DFT results

With LDA, we obtain for tetragonal Ta-Mo compound TaMo4 [I4/m] an energy of formation of -0.11 eV per atom.

With LDA, we obtain for boron replacing carbon in B1 hafnium carbide (on 1 of 16 sublattice sites) (remark: doubtful: it includes the strain energy of another functional's geometry) a substitution energy of 1.27 eV.

With r2SCAN+D3(BJ)-ATM+SOC, we obtain for Sn substituting for Ga (site 2 of 2) in BaGa2 [P4/nmm] (1 in 16) (remark: doubtful: it includes the strain energy of another functional's geometry) a substitution energy of -0.21 eV.

In the lab, VO2 (P21/c) shows a work function of 4.81 eV. Calculations on the (001) face of tetragonal rutile vanadium dioxide (film thickness 5.6 Å) with GGA-PBEsol yield a work function of 4.80 eV.

Calculations on sulfur replacing fluorine in rutile magnesium fluoride (+1.5% biaxial strain in the (001) plane, 1/16 doping) with RPBE (remark: doubtful: it includes the strain energy of another functional's geometry) yield a substitution energy of 6.86 eV.

Calculations on a two-dimensional crystal of monoclinic SnGeBi4Te8 [Cm] (2 ML) with rSCAN (remark: doubtful) yield an electron affinity of 5.27 eV.

With GGA-PBEsol, we obtain for the (11-20) surface of SrCeO3 [P3m1] (5.7 Å film) an electron affinity of 2.33 eV.

With r²SCAN, we obtain for the (001) face of tetragonal Zr-Ag compound Zr2Ag [I4/mmm] (film thickness 11.9 Å) a work function of 3.74 eV.

With GGA-PBEsol, we obtain for copper replacing platinum in cubic Mo-Ir-Pt compound Mo6IrPt [Pm-3] (on 1 of 4 sublattice sites) a density of states within about 0.4 eV of the Fermi level of 1.008 states/eV per atom.

Calculations on a neutral Si-on-Ge antisite (site 1 of 2) in SnGe2Si3N8 [Pm] (42-atom cell) with GGA-PBE yield a mean outward shift of the defect site's first shell of neighbours of -0.096 Å and a largest shift of a host atom of 0.173 Å.

With GGA-PBE, we obtain for the (110) face of 3C-silicon carbide (9.2-Å-thick slab passivated with hydrogen) a distance between the film's outermost nuclei other than H of 7.711 Å and a shortest distance between two atoms other than H of 1.875 Å.

With GGA-PBEsol, we obtain for In3GaP2As2 [Fmm2] a computed band gap of 0.22 eV.